Calculated properties

NaCl-type MgO supercell (16 f.u.) with 1 Ti and 2 Li substituting for Mg, lowest-energy configuration in the search, zero-stress geometry, symmetry I4/mmm by r2SCAN+rVV10 (remark: not checked against measurements) → Mg-site ECoN 5.9, largest Mg displacement magnitude u_max from ideal positions 0.08 Å, average Ti–ligand bond length 1.969 Å, minimum Ti bond distance d_min 1.960 Å, Ti-site ECoN 6, largest Ti displacement magnitude u_max from ideal positions 0.00 Å